Simulation summary

DFT (r2SCAN) predicts that the (20-1) surface of Ca4Al2Si2O11 [C2] (ending in half a plane of Ca over O, from the bulk band edges) has a valence band maximum below the vacuum level of 5.62 eV.
DFT (r2SCAN) predicts that the (40-1) surface of InCr5Se8 [Cm] (ending in Se over Cr, Se, 2 Se, Cr and In, from the bulk band edges) has a valence band maximum below the vacuum level of 5.58 eV.
r2SCAN+rVV10 predicts that an ordered Hg0.25Cd0.75Se(1 0 0) slab [P-43m, No. 215] (terminated by Cd (out of HgCd), with 2 Se beneath, from the bulk band edges) has a valence band maximum below the vacuum level of 5.56 eV.
DFT (r2SCAN) gives a ZrP2S6(1 0 1) slab [P42/m, No. 84] (terminated by 2 S, with S beneath, from the bulk band edges) a valence band maximum below the vacuum level of 6.42 eV.
hybrid DFT (HSE06) gives a CrKP2S7(0 0 1) slab [C2, No. 5] (terminated by half a plane of K, with S beneath, from the bulk band edges) a valence band maximum below the vacuum level of 5.75 eV.
r2SCAN+rVV10 gives the (101) surface of Mg3TeSe2 [Cc] (ending in Mg over MgTeSe2, from the bulk band edges) a valence band maximum below the vacuum level of 6.23 eV.
r2SCAN+rVV10 gives the (001) surface of In2AlAs3 [I-4m2] (ending in half a plane of In over As and In, from the bulk band edges) a valence band maximum below the vacuum level of 4.73 eV.
hybrid DFT (HSE06) predicts that the (01-12) surface of GaCr(BO3)2 [R-3] (ending in half a plane of O over half a plane of B2O2, half a plane of O and GaCr, from the bulk band edges) has a valence band maximum below the vacuum level of 9.17 eV.
r2SCAN+rVV10 predicts that a ZrSeS2(1 0 2) slab [P21/m, No. 11] (terminated by half a plane of S, with half a plane of S, Zr, half a plane of S, Se, Se, half a plane of S and Zr beneath, from the bulk band edges) has a valence band maximum below the vacuum level of 5.41 eV.
hybrid DFT (HSE06) gives a CuLaTeS(0 1 0) slab [P21/c, No. 14] (La-terminated, with Te beneath, from the bulk band edges) a valence band maximum below the vacuum level of 3.48 eV.
DFT (r2SCAN) gives a VAg6F12(0001) slab [R-3, No. 148] (terminated by 3 F, with 3 F and 3 Ag beneath, from the bulk band edges) a valence band maximum below the vacuum level of 6.37 eV.
DFT (r2SCAN) gives the (110) surface of Li4NpO5 [I4/m] (ending in Li over O and Li, from the bulk band edges) a valence band maximum below the vacuum level of 5.16 eV.
hybrid DFT (HSE06) predicts that a NiFeTi2Sb2(10-11) slab [R3m, No. 160] (Fe-terminated, with Ti beneath, from the bulk band edges) has a valence band maximum below the vacuum level of 4.01 eV.
hybrid DFT (HSE06) predicts that a SmCs3P2S8(1 0 1) slab [P21/c, No. 14] (terminated by Cs (out of CsS), with half a plane of S, S, S (out of CsS), CsS, 2 P (out of CsP2S), CsS (out of CsP2S), Sm, 2 S, Cs (out of CsS), 2 S, half a plane of S, S, S (out of CsS) and 2 S beneath, from the bulk band edges) (remark: 4f levels left out) has a valence band maximum below the vacuum level of 5.00 eV.
hybrid DFT (HSE06) predicts that a CrBa2O5(2 0 -1) slab [C2/m, No. 12] (terminated by 2 O, with Cr beneath, from the bulk band edges) has a valence band maximum below the vacuum level of 5.46 eV.
hybrid DFT (HSE06) predicts that the (110) surface of rutile ZnF2 [P42/mnm] (ending in F over Zn2F2, from the bulk band edges) has a valence band maximum below the vacuum level of 10.42 eV.
hybrid DFT (HSE06) gives a Zn2CdSe3(0 1 0) slab [Cc, No. 9] (CdZnSe-terminated, with Se beneath, from the bulk band edges) a valence band maximum below the vacuum level of 6.27 eV.
r2SCAN+U gives a (01-12) slab of Ba3NiTa2O9 (barium nickel tantalate) [P-3m1, No. 164] (terminated by half a plane of O, with Ba beneath, from the bulk band edges) a valence band maximum below the vacuum level of 5.75 eV.
DFT (r2SCAN) predicts that an Al2GaCu3Se6(1 1 1) slab [C2, No. 5] (terminated by 3 Se, with 3 Al, 3 Se and Ga2Al beneath, from the bulk band edges) has a valence band maximum below the vacuum level of 5.32 eV.
hybrid DFT (HSE06) predicts that an AgSbTeO6(0001) slab [P-31c, No. 163] (terminated by half a plane of Ag, with 3 O beneath, from the bulk band edges) has a valence band maximum below the vacuum level of 6.73 eV.
hybrid DFT (HSE06) gives a Mo4Y2O15(0 1 0) slab [P21/c, No. 14] (O-terminated, with O, O, Mo, O and O beneath, from the bulk band edges) a valence band maximum below the vacuum level of 9.77 eV.
r2SCAN+rVV10 gives a GaCd2CuTe4(1 0 1) slab [I-42m, No. 121] (terminated by half a plane of Cu, with Te beneath, from the bulk band edges) a valence band maximum below the vacuum level of 5.03 eV.
DFT (r2SCAN) predicts that the (011) surface of CsB3O5 [P212121] (ending in O over CsB, from the bulk band edges) has a valence band maximum below the vacuum level of 6.61 eV.
hybrid DFT (HSE06) gives a Cr4GeS8(1 1 1) slab [F-43m, No. 216] (Cr-terminated, with 4 S beneath, from the bulk band edges) a valence band maximum below the vacuum level of 5.08 eV.
DFT (r2SCAN) gives a sillenite bismuth silicon oxide(1 0 0) slab (terminated by 2 O, with 4 Bi beneath, from the bulk band edges) a valence band maximum below the vacuum level of 5.55 eV.
hybrid DFT (HSE06) predicts that the (0001) surface of Cu3VTeS3 [R3m] (ending in V over Te, from the bulk band edges) has a valence band maximum below the vacuum level of 4.34 eV.
r2SCAN+rVV10 predicts that an In2BaSe4(0 0 1) slab [Fddd, No. 70] (terminated by half a plane of Ba, with Se beneath, from the bulk band edges) has a valence band maximum below the vacuum level of 4.48 eV.
DFT (r2SCAN) predicts that an ordered Mg0.125Zn0.875O(11-20) slab [P3m1, No. 156] (terminated by half a plane of Zn4O4, with MgZn3O4 beneath, from the bulk band edges) has a valence band maximum below the vacuum level of 6.26 eV.
hybrid DFT (HSE06) predicts that a Ho4Ba3O9(10-11) slab [R32, No. 155] (O-terminated, with O and Ba beneath, from the bulk band edges) (remark: 4f levels left out) has a valence band maximum below the vacuum level of 5.45 eV.
hybrid DFT (HSE06) gives a Co(C4H6N8)(N3)2(0 1 -1) slab [P-1, No. 2] (HN3-terminated, with CHN3 beneath, from the bulk band edges) a valence band maximum below the vacuum level of 6.05 eV.
hybrid DFT (HSE06) predicts that the (0001) surface of NaTmS2 [R-3m] (ending in half a plane of Na over S, from the bulk band edges) (remark: 4f levels left out) has a valence band maximum below the vacuum level of 3.63 eV.
r2SCAN+rVV10 predicts that the (010) surface of Bi4GeS7 [Cm] (ending in Bi4GeS7 over Bi4GeS7, from the bulk band edges) has a valence band maximum below the vacuum level of 5.07 eV.